Calculated properties

[r²SCAN] O vacancy close to the GaN(1-100)/SiO2 interface, a-SiO2 side, 2.2 Å from interface 2, site with 2 Si nearest neighbors (remark: one site in one model; the same calculation in HSE06 missed its lab check): E_t − E_v (+2/0), GaN = 0.41 eV
[r2SCAN+rVV10] Hf(NEt2)4 adsorbed on bare Mo(110), molecular adsorbate, areal density 0.65 nm⁻² (remark: this method missed its lab check): adsorbate binding energy E_b (more negative = stronger binding) = -3.12 eV
[r2SCAN on HSE06 geometries] α-alumina, vacancy–C defect pair (V(O)–C(O)), charge -1, spin 1/2, about C1 symmetry, nucleus: Al with 5 O at 1.86 to 1.97 Å, with the most spin (remark: the isotropic part lacks core polarization): ²⁷Al isotropic hyperfine coupling constant = 341 MHz, ²⁷Al anisotropic hyperfine constant b (A∥ = a + 2b) = 20.3 MHz
[HSE06 on r2SCAN geometries] amorphous InGaZnO4 of low density (5.53 g/cm³), O atom (bonded to 2 Ga and 1 Zn; 3.26 Å from the defect) at an O vacancy holding one H (charge +1; as H on metal; the missing O was bonded to 1 In, 1 Ga and 1 Zn; nearest metals Ga at 1.7 Å, Zn at 2.0 Å, In at 2.3 Å, Ga at 2.8 Å and Ga at 3.3 Å) (remark: such values missed their lab check; a learned potential made the glass; includes a lasting rearrangement of the glass; the sign means little, as η is near 1): oxygen-17 quadrupolar coupling C_Q = -4.73 MHz
[r²SCAN] alpha-quartz silica, Si vacancy (V(Si)), total magnetic moment 1 μB for q = -1 and 0 μB for q = -2, metastable configuration at q = -2 (remark: one charge is never the lowest (negative U); such barriers missed their lab check, and real ones can be far lower): classical electron capture barrier at charge -1 from the configuration coordinate diagram = 0.83 eV, Marcus activation energy for electron capture by the defect in charge state -1 = 0.88 eV, Marcus hole-capture barrier, q = -2 = 1.17 eV
[PBEsol ΔSCF on r2SCAN geometries] antiferrodistortive strontium titanate, Sr vacancy (V(Sr)), charge -2, atom: Sr with 12 O at 2.66 to 2.90 Å, 3.9 Å from the defect (remark: such values missed their lab check, which had only other elements): Sr 3d core-level shift relative to the perfect crystal = 0.12 eV
[GGA-PBEsol] vacancy-compensated Y-doped Pca2₁ ZrO2 (Y on 12.5% of cation sites, vacancies on 3.12% of O sites) with the dopants filling adjacent cation planes normal to b in turn, cell and ions relaxed to zero stress, Zr28Y4O62 cell, single-domain state, 1 along the long axis, 3 along P measured from the fluorite phase (remark: not checked against measurements; the polar phase is strongly distorted; functionals disagree widely): d33 piezoelectric coefficient = -0.2 pm/V, d33,f (clamped film, along c) = -0.84 pm/V
[transition-state theory with Eckart tunneling on ωB97M-V//ωB97X-D3(BJ)] gas-phase reaction RuO4 + HOSiH2OSiH2OH → RuO3(OSiH2OSiH2OH)(OH), path: proton relay through the neighboring OH; second reactant: a molecular model of a pair of neighbouring silanols; surface modeled: silica (remark: not checked against measurements; the direct proton transfer may be lower): log10(k_∞/cm³ molecule⁻¹ s⁻¹) at 100 °C = -34.3, log10(k_∞/cm³ molecule⁻¹ s⁻¹) at 200 °C = -30.4, log10(k_∞/cm³ molecule⁻¹ s⁻¹) at 300 °C = -27.9, log10(k_∞/cm³ molecule⁻¹ s⁻¹) at 400 °C = -26.1